formula	space group	case	method	remark	calculated bandgap energy [eV]	experimental value
Ag3SO4F	P-43m	at 4 GPa	HSE06	-	2.59	-
AlNb3SnV3	R3	-	r2SCAN	-	0.00	-
C4SiTi2V	P3m1	-1.5% axial strain along [11-20] at fixed cross-section	LDA	-	0.00	-
InLiTe2	P-3m1	-	PBE0+SOC	-	1.23	InLiTe2 (tetragonal, I-42d): band gap = 1.5 eV (direct)
Ni5Si	C2/m	-	PBEsol	-	0.00	-
Bi4CaO8Sr	Cm	-	HISS	-	4.24	-
BaCaS4Si	P21/m	-	PBEsol	-	2.45	-
O6SrV2	C2/m	-	r2SCAN0	-	4.99	-
LaIr2Al2	I4/mmm	on the lattice of LaIr2Ga2	r2SCAN	-	0.00	-
MgMoN2	P63/mmc	-	optB88-vdW+SOC	-	0.77	-
Br4CdRb2	I4/mmm	-	r2SCAN	-	3.03	-
GdNi2	Fd-3m	-	r2SCAN	-	0.00	-
InAl3O6	R-3	-	PBEsol	-	3.73	-
Zr2Au4ZnAl	P-3m1	-	r2SCAN	-	0.00	-
Li2RbSb	R-3m	-	sX-LDA	-	0.77	-
trigonal LiNbO3	-	+2.4% axial strain along [0001] at fixed cross-section	HSE06	-	5.02	unstrained LiNbO3 (trigonal, R3c): band gap = 4.2 eV (single crystal)
CuIn3P2Se2	P-4m2	-	r2SCAN	-	0.18	-
AsCu5	Cmmm	fixed Fe5As cell	r2SCAN	doubtful: it relaxed to a cell whose proportions differ from the given one's by over 8%	0.00	-
Ba3Ca2F6Sr	C2/m	-	HSE06	-	0.00	-
AsB2P	P-4m2	-	PBEsol+D3(BJ)	-	0.89	-
Ge3SiV8	P422	fixed Mo8SiGe3 cell	HSE06	-	0.00	-
MgIn2HfO6	R3	-1.5% uniaxial strain along [11-20]	HSEsol	-	4.15	-
L12 Rh3Ta	-	ε_[001] = +1.2%, uniaxial	HISS+SOC	-	0.00	-
Cl5Fr2NbSe	I4mm	-	HSE06	-	2.67	-
Ag2Cu2Se4Ti	I-42m	-	r2SCAN+SOC	-	1.48	-
NiPdSn2	P4/mmm	-	HISS	-	0.00	-
As4Mo2TaW	Amm2	-	LDA	-	0.00	-
CN3Ru2Ta2	Pmm2	-	r2SCAN	-	0.00	-
NaPSr	R-3m	-	GW (G0W0 from r2SCAN)	-	1.83	-
hexagonal FeInO3	-	-	HSE06	not the ground state	2.00	-
C3GeNb3Sn	Pmm2	-	rVV10	-	0.00	-
AgCu5	Cmmm	-	HISS	-	0.00	-